Within DFT (r2SCAN), tetragonal Co₅NbTi₄ (P4/mmm) is found to have an average interband contribution to Im(ε) in the 800–2500 nm range of 22. Within DFT (r2SCAN), rhombohedral Al₂CuFe₂ (R3̄m) is found to have an average interband contribution to Im(ε) in the 800–2500 nm range of 38. rhombohedral Nb₅Ta₂ (R3̄m) was studied in DFT (r2SCAN), where its average interband contribution to Im(ε) in the 800–2500 nm range equals 12. trigonal RhLaTe (P3m1) was studied in DFT (r2SCAN), where its average interband contribution to Im(ε) in the 800–2500 nm range equals 11. Within DFT (r2SCAN), MgTiPd2Cu2Al2 (P-4m2) is found to have an average interband contribution to Im(ε) in the 800–2500 nm range of 31. tetragonal Sn₄RuSr (I4/mcm) was studied in DFT (r2SCAN), where its average interband contribution to Im(ε) in the 800–2500 nm range equals 23. Within DFT (r2SCAN), tetragonal Sn₄AlNi₃La₂ (P4̄m2) is found to have an average interband contribution to Im(ε) in the 800–2500 nm range of 22. tetragonal RhSrPF (P4/nmm) was studied in DFT (r2SCAN), where its average interband contribution to Im(ε) in the 800–2500 nm range equals 5.4. Within DFT (r2SCAN), monoclinic Sc₆C₂SeS₃ (C2/m) is found to have an average interband contribution to Im(ε) in the 800–2500 nm range of 7.7. Within DFT (r2SCAN), orthorhombic RuHoGe (Pnma) is found to have an average interband contribution to Im(ε) in the 800–2500 nm range of 27. Within DFT (r2SCAN), tetragonal Zn₃Ag₅ (P4/mmm) is found to have an average interband contribution to Im(ε) in the 800–2500 nm range of 13. tetragonal PtTi₂HfN (P4/mmm) was studied in DFT (r2SCAN), where its average interband contribution to Im(ε) in the 800–2500 nm range equals 28. Within DFT (r2SCAN), Ta4ZnSi (P4/mcc) is found to have an average interband contribution to Im(ε) in the 800–2500 nm range of 30. tetragonal Sn₄Pt₃MgLa₂ (P4̄m2) was studied in DFT (r2SCAN), where its average interband contribution to Im(ε) in the 800–2500 nm range equals 21. tetragonal Ru₂BaP₂ (I4/mmm) was studied in DFT (r2SCAN), where its average interband contribution to Im(ε) in the 800–2500 nm range equals 12. monoclinic Ir₃Rh₄Mg (C2/m) was studied in DFT (r2SCAN), where its average interband contribution to Im(ε) in the 800–2500 nm range equals 97. Within DFT (r2SCAN), BaRhIr2Ga4 (R-3m) is found to have an average interband contribution to Im(ε) in the 800–2500 nm range of 28. monoclinic CoLa₂ (C2/m) was studied in DFT (r2SCAN), where its average interband contribution to Im(ε) in the 800–2500 nm range equals 40. Within DFT (r2SCAN), ZrTiGa2 (Pmmm) is found to have an average interband contribution to Im(ε) in the 800–2500 nm range of 29. Within DFT (r2SCAN), tetragonal Co₄MgB₄ (P4₂/nmc) is found to have an average interband contribution to Im(ε) in the 800–2500 nm range of 32. Within DFT (r2SCAN), tetragonal Sn₂Rh₉Ta (P4/mmm) is found to have an average interband contribution to Im(ε) in the 800–2500 nm range of 51. Ca3Pt9GeB2 (P-3m1) was studied in DFT (r2SCAN), where its average interband contribution to Im(ε) in the 800–2500 nm range equals 27. Sc5Pt4Ge6 (Immm) was studied in DFT (r2SCAN), where its average interband contribution to Im(ε) in the 800–2500 nm range equals 22. Within DFT (r2SCAN), hexagonal GaZr₂ (P6₃/mmc) is found to have an average interband contribution to Im(ε) in the 800–2500 nm range of 23.